unsupported 6-cation-layer (100) slab cleaved from ferroelectric o-Hf₀.₅Zr₀.₅O₂ (Pca21), polar axis c, Hf and Zr in alternate planes, 1×2 cell, bare, doped with 2 Nd for Hf and 1 O vacancy per 51 Å² cell, dopants in the second cation layer at the face with the lower vacuum level before doping by one-shot HSE06 on r2SCAN+rVV10 orbitals and geometries (remark: not checked against measurements; the doped film is only metastable; the k-mesh can miss a band edge; 4f levels left out) => IP at the higher-vacuum-level face (pre-doping) 8.36 eV, E_vac − E_VBM at the face with the lower vacuum level before doping 7.32 eV, χ, face with the higher vacuum level pre-doping 4.00 eV, EA at the face with the lower vacuum level prior to doping 2.97 eV, computed E_gap (counting any surface states) 4.3 eV
Ir substituting for Al at the coincidence interface of IrAl(110) with O-terminated α-quartz SiO2(0001), one antisite atom per 1.27 nm², matched at 10:6 surface cells, rotated by 0°, SiO2 strained by 1.4% and -0.6% by RPBE (remark: the same calculation in r2SCAN missed its lab check; an idealized interface, with no sites tried inside the SiO2; the partner has distorted; the conductor would break within itself first; the fracture surfaces are metastable; the bare oxygen-rich face may have a lower form) => per-antisite change in the ideal work of separation (Rice–Wang), IrAl fracture surface, negative if embrittling -0.89 eV
threefold-coordinated Ga atom with one dangling bond and three As neighbours, near the interface between Al₂O₃ and In₀.₅Ga₀.₅As(110), 1.2 Å into the In0.5Ga0.5As from interface 1, the upper (110) face of In0.5Ga0.5As against Al2O3, total charge -1, reaction: Ga-H + H in a bond of the channel → bare Ga + H2 by hybrid DFT (HSE06) (remark: one path at one site in one model; the atom ends bonded to another, not bare; the bonds that change differ from those named; not checked against measurements) => energy of the final state relative to the neutral dangling bond alone, H2 in the gas and an electron at the conduction edge of In0.5Ga0.5As 0.56 eV
amorphous In₂O₃, In atom (bonded to 6 O; 3.48 Å from the defect) at an O vacancy (charge +2; the missing O was bonded to 4 In; nearest metals In at 2.5 Å, In at 2.5 Å, In at 2.5 Å, In at 2.7 Å and In at 3.5 Å) by DFT (r2SCAN) (remark: not checked against measurements; a learned potential made the glass; without the cell's charged background, about 0.2 eV higher per unit of positive charge; with the core hole its sign may differ) => initial-state In 1s core-level binding energy shift relative to the In average in the defect-free film 0.12 eV, initial-state In 1s core-level shift (CLS) from the same atom's binding energy in the pristine structure 0.09 eV
Sb substituting for Ta in amorphous Cu₅₀Ta₅₀, mean over sites by PBEsol on r2SCAN geometries (remark: not checked against measurements; a learned potential made the glass; only 2 sites gave a value; sites were chosen for an easy hop of the host's atom) => binding energy to a neighboring Ta vacancy (positive = attractive) 0.32 eV, migration barrier into a neighboring Ta vacancy 0.29 eV
HfSiO₄ (space group I4₁/amd), Si(Hf), net spin 0 μB at charge 0 and 1 μB at charge -1 by HISS + one-dimensional multiphonon theory with HSE06 coupling (remark: from an extrapolated curve; such values missed their lab check badly, and real capture can be far faster) => direct nonradiative multiphonon electron capture cross section at room temperature, initial charge state 0 4.7e-15 cm²
wurtzite AlN (space group P6₃mc), Au(Al), charge 0, spin 1, about C1 symmetry by DD-PBE0 on HSE06 geometries => total net spin on aluminum atoms 0.06 electrons, total net spin on gold atoms 0.63 electrons, total net spin on nitrogen atoms 1.31 electrons
a free-standing (001) film of 6 cation layers cut from polar orthorhombic (Pca21) Hf0.5Zr0.5O2, polar axis c, Hf and Zr in alternate planes, 1×2 cell, with 2 × (OH⁻ added on the positive face and H⁺ added on the negative face) per 53 Å² cell by PBEsol on r2SCAN+rVV10 geometries (remark: not checked against measurements; rough, as the bare film leaves this phase) => total-energy change per pair of compensating surface charges, relative to the bare film, with H₂O consumed (negative if favored) -0.961 eV
F⁻-induced Si–N bond scission in SiF₃-N(SiH₃)₂ (a cluster representing silicon nitride) in water, no further explicit waters, etchant at 1 mol/L, associative path by PBE0-D3(BJ)/SMD//B3LYP-D4 (remark: this method missed its lab check; no saddle was found, so a constrained structure stands in for it; in ωB97M-V/SMD it lies below a neighboring minimum, so is no barrier from that side; with so few waters the separated reactants lie too high, so the etchant seems too reactive) => G_rel(TS2) at 25 °C (Si–N bond rupture, isolated reactants = 0) 49.0 kJ/mol
polar orthorhombic (Pca21) Hf0.5Zr0.5O2 with Er on 6.25% of the cation sites and compensating vacancies on 1.56% of the O sites, (111) film at 0% biaxial strain, one quasi-random Hf15Zr15Er2O63 cell, uniform polarization reversal with the polar and spacer layers swapping roles by DFT (PBEsol) (remark: not checked against measurements) => ΔEsw (switching barrier) 46.2 meV per formula unit, ΔE between final and initial polarization states, E_final − E_initial, with dopants kept on their original sites 15.8 meV per formula unit, switched charge density along c divided by two (Ps) 49.4 μC/cm2
underdense amorphous InGaZnO₄ of density 5.24 g/cm³, O atom (bonded to 2 Ga and 1 Zn; 3.87 Å from the defect) at an O vacancy with one H 4.2 Å away (charge -1; as H on metal; the missing O was bonded to 2 In and 1 Zn; the metals nearest to the vacant site are In at 1.6 Å, In at 1.8 Å, Zn at 2.2 Å, Zn at 2.6 Å and In at 3.4 Å) by DFT (r2SCAN) (remark: such values missed their lab check; a learned potential made the glass; metals trap two of the electrons, and in HSE06 such forms are almost never as stable as charge +1; the sign means little, as η is near 1) => ¹⁷O QCC (C_Q) -3.90 MHz, asymmetry parameter of the nuclear quadrupole interaction 0.95
the aqueous oxidation of the Si-Si bond of Si(OH)3-SiH2OH (a cluster model of silicon) by peracetic acid, 3 further explicit waters, etchant at 1 mol/L, multistep oxidation by LC-ωPBE-D3(BJ)/SMD//B3LYP-D4 (remark: this method missed its lab check; the change with temperature is unreliable; a lower path may exist) => log10 of the Eyring rate constant per bond (s⁻¹) at 80 °C and 1 M etchant -1.4